Simulation summary

free pair of neutral oxygen and manganese atoms, lowest state found, E(AB) − E(A) − E(B); scalar-relativistic r2SCAN (remark: not checked against measurements); interaction potential at an internuclear distance of 0.4 Å: 831.9 eV; interaction potential at an internuclear distance of 0.45 Å: 597.0 eV; interaction potential at an internuclear distance of 0.5 Å: 423.4 eV; interaction potential at an internuclear distance of 0.6 Å: 214.9 eV; interaction potential at an internuclear distance of 0.7 Å: 113.6 eV; interaction potential at an internuclear distance of 0.8 Å: 62.56 eV
Al(CH$_{3}$)$_{3}$* on Al-terminated θ-CuAl$_{2}$(001) precovered by CH$_{3}$* at 4.1 nm⁻², surface cell area 1.46 nm²; RPBE//rev-vdW-DF2 (remark: the same calculation in rev-vdW-DF2 missed its lab check on clean surfaces; the surface itself rearranges); adsorption energy E$_{ads}$ (negative = bound): 0.09 eV; change in adsorbate binding energy from the clean surface (positive = weakened, negative = strengthened): 0.30 eV